DFT results

According to AM05, Mn₂SiO₄ (Fd3̄m, #227) (fixed Co₂SiO₄ cell) (remark: doubtful) has a D(E) averaged from about 0.4 eV below to about 0.4 eV above EF of 0.395 states/eV per atom and a spin polarisation in the vicinity of the Fermi level of 50.88 %.